{"formula": "BeSe8", "sg": "P1, #1", "case": "pair in the close arrangement", "xc": "HSE12s", "remark": "doubtful: it includes the strain energy of another functional's geometry", "interaction energy of the pair (negative for attraction) [eV]": -1.347}
{"formula": "Sn2Ge2AsO7", "sg": "Cm, #8", "case": "distant dopant pair", "xc": "PBEsol+D3", "remark": "doubtful: it includes the strain energy of another functional's geometry", "interaction energy of the pair (negative for attraction) [eV]": -1.035}
{"formula": "Na3Fe3Se6H2O22", "sg": "P1, #1", "case": "pair in the close arrangement", "xc": "HSE06", "remark": "doubtful: it includes the strain energy of another functional's geometry", "interaction energy of the pair (negative for attraction) [eV]": -0.184}
{"formula": "Be7FeCu8", "sg": "Cmmm, #65", "case": "middle pair", "xc": "HISS", "remark": "doubtful: it includes the strain energy of another functional's geometry", "interaction energy of the pair (negative for attraction) [eV]": -0.814}
{"formula": "LaTi7Ni4", "sg": "Imm2", "case": "far pair", "xc": "SevenNet-l3i5 (machine-learned potential)", "interaction energy of the pair (negative for attraction) [eV]": 0.177}
{"formula": "In7SnAs5Sb", "sg": "P1, #1", "case": "distant dopant pair", "xc": "LDA", "remark": "doubtful: it includes the strain energy of another functional's geometry", "interaction energy of the pair (negative for attraction) [eV]": -0.011}
{"formula": "Ti11PdIr4", "sg": "C2, #5", "case": "middle pair", "xc": "HSEsol", "remark": "doubtful: it includes the strain energy of another functional's geometry", "interaction energy of the pair (negative for attraction) [eV]": 0.102}
{"formula": "Mg7CuSi4", "sg": "P-1", "case": "close pair", "xc": "mBEEF", "remark": "doubtful: it includes the strain energy of another functional's geometry", "interaction energy of the pair (negative for attraction) [eV]": -0.088}
{"formula": "PtAu5Sn6Sb6", "sg": "R3, #146", "case": "pair in the close arrangement", "xc": "PET-OMat-S (machine-learned potential)", "remark": "doubtful: the cells may differ in a second way, such as a distortion that only some of them made, so their differences needn't come from the stated change", "interaction energy of the pair (negative for attraction) [eV]": 0.131}
{"formula": "TaTi7N4", "sg": "Immm", "case": "close pair", "xc": "r2SCAN", "remark": "doubtful", "interaction energy of the pair (negative for attraction) [eV]": 0.125}
{"formula": "Ag2Cd4Tl2S7Cl", "sg": "Cm", "case": "close pair", "xc": "r2SCAN", "remark": "doubtful", "interaction energy of the pair (negative for attraction) [eV]": -0.806}
{"formula": "ordered Si0.5Ge8.5C", "sg": "Pm, #6", "case": "distant dopant pair", "xc": "GFN1-xTB (tight binding)", "remark": "doubtful: it includes the strain energy of another functional's geometry", "interaction energy of the pair (negative for attraction) [eV]": 0.047}
{"formula": "Cu4Zn2Sn2TeS5Se2", "sg": "P1, #1", "case": "middle pair", "xc": "r2SCAN", "interaction energy of the pair (negative for attraction) [eV]": 0.017}
{"formula": "Hg2B23P10As10Sb5", "sg": "P1, #1", "case": "middle pair", "xc": "r2SCAN", "remark": "doubtful: the reference from which the result counts may be unsound", "interaction energy of the pair (negative for attraction) [eV]": -0.809}
{"formula": "La3Y6In9Bi2Te16", "sg": "P1, #1", "case": "pair in the close arrangement", "xc": "HSE06", "remark": "doubtful: it includes the strain energy of another functional's geometry", "interaction energy of the pair (negative for attraction) [eV]": 0.035}
{"formula": "Sr4Pt2Cu6PbAs7", "sg": "Cm, #8", "case": "middle pair", "xc": "r²SCAN+rVV10", "remark": "doubtful: the cells may differ in a second way, such as a distortion that only some of them made, so their differences needn't come from the stated change", "interaction energy of the pair (negative for attraction) [eV]": -0.246}
{"formula": "Hf2Ti7MnNb2N12", "sg": "Imma", "case": "far pair", "xc": "r²SCAN+rVV10", "remark": "doubtful: it includes the strain energy of another functional's geometry", "interaction energy of the pair (negative for attraction) [eV]": 0.012}
{"formula": "Cr7Co", "sg": "Im-3m, #229", "case": "distant dopant pair", "xc": "mBEEF", "remark": "doubtful: it includes the strain energy of another functional's geometry", "interaction energy of the pair (negative for attraction) [eV]": 4.176}
{"formula": "CaNb11Au4", "sg": "Cc, #9", "case": "distant dopant pair", "xc": "PET-OMAD-S (machine-learned potential)", "interaction energy of the pair (negative for attraction) [eV]": -0.039}
{"formula": "Ti2Fe2Co7Au", "sg": "Pm", "case": "far pair", "xc": "EAM (force field)", "interaction energy of the pair (negative for attraction) [eV]": -0.094}
{"formula": "Ta4ScV7", "sg": "C2221, #20", "case": "middle pair", "xc": "TPSS", "remark": "doubtful: it includes the strain energy of another functional's geometry", "interaction energy of the pair (negative for attraction) [eV]": -0.305}
{"formula": "Mg6La3Zn3AsP8", "sg": "P321, #150", "case": "distant dopant pair", "xc": "optB88-vdW", "remark": "doubtful: it includes the strain energy of another functional's geometry", "interaction energy of the pair (negative for attraction) [eV]": -0.004}
{"formula": "Ta7MoSi4", "sg": "Imma", "case": "far pair", "xc": "LDA", "remark": "doubtful: it includes the strain energy of another functional's geometry", "interaction energy of the pair (negative for attraction) [eV]": -0.015}
{"formula": "La3Co3Ni3As5P", "sg": "P2, #3", "case": "distant dopant pair", "xc": "r2SCAN", "remark": "doubtful: the reference from which the result counts may be unsound", "interaction energy of the pair (negative for attraction) [eV]": 0.156}
{"formula": "Ta9MoNb2C6", "sg": "Cm, #8", "case": "pair in the close arrangement", "xc": "PBEsol", "remark": "doubtful: the reference from which the result counts may be unsound", "interaction energy of the pair (negative for attraction) [eV]": 0.081}
{"formula": "Hf6Ta4Ga5Ge", "sg": "Amm2, #38", "case": "distant dopant pair", "xc": "N12", "remark": "doubtful: it includes the strain energy of another functional's geometry", "interaction energy of the pair (negative for attraction) [eV]": 0.007}
{"formula": "HfIn7Bi8", "sg": "Imm2, #44", "case": "middle pair", "xc": "PET-OMAD-S (machine-learned potential)", "interaction energy of the pair (negative for attraction) [eV]": -0.135}
{"formula": "Nb2Sn4S6Se5Cl", "sg": "Cm", "case": "close pair", "xc": "r2SCAN", "remark": "doubtful: it includes the strain energy of another functional's geometry", "interaction energy of the pair (negative for attraction) [eV]": -0.181}
{"formula": "Rh8PbGe5Si2", "sg": "P1, #1", "case": "middle pair", "xc": "HSE06", "remark": "doubtful: it includes the strain energy of another functional's geometry", "interaction energy of the pair (negative for attraction) [eV]": 0.126}
{"formula": "CaCu4Al7Pb", "sg": "P1, #1", "case": "middle pair", "xc": "HSE06", "remark": "doubtful: it includes the strain energy of another functional's geometry", "interaction energy of the pair (negative for attraction) [eV]": -0.243}
{"formula": "Ti11PbAl4O2", "sg": "Pm", "case": "close pair", "xc": "HSE06", "remark": "doubtful: it includes the strain energy of another functional's geometry", "interaction energy of the pair (negative for attraction) [eV]": -0.204}
{"formula": "Nb7ReRh8", "sg": "I4/mmm, #139", "case": "middle pair", "xc": "r2SCAN", "remark": "doubtful", "interaction energy of the pair (negative for attraction) [eV]": 0.265}